Compound  Symmetry  Case  Method  Electron affinity χ [eV]
Cd3SSe2  Imm2, #44  (100)-oriented surface, 4.3 Å film  HSE06@PBE  3.6